DFT results

| Formula | System | Method | Remark | Outward kinetic energy left to the Cl once it has escaped (estimated after a recoil of 5.867 eV) [eV] |
|---|---|---|---|---|
| β-Si3N4(0001) with 6.0 Cl and 6.0 NH per nm² | recoil ejection of Cl from the surface, momentum imparted along the outward normal to the topmost atom, Cl, held to the surface by 1 Cl-Si bond, 1.50 nm² surface cell at 0 K | r²SCAN molecular dynamics | not checked against measurements; the fragment may still share charge with the slab where its flight was stopped | 0.31 |